Simulation summary

Compound & Symmetry & Case & Theory & Remark & Isotropic ⁶⁹Ga hyperfine coupling a [MHz] & Axial ⁶⁹Ga hyperfine coupling b (A∥ = a + 2b) [MHz] \\
\hline
wurtzite gallium(III) nitride & P6$_3$mc, No. 186 & F dopant on a N site complexed with a Mn dopant on a Ga site (F$_{\mathrm{N}}$–Mn$_{\mathrm{Ga}}$), charge +1, spin 5/2, about Cs symmetry, nucleus: Ga with 4 N at 1.92 to 1.96 Å, 3.12 Å from the atom with the most spin, mean of 2 alike & DD-PBE0 on HSE06 geometries & the isotropic part lacks core polarization & 8.17 & 0.67 \\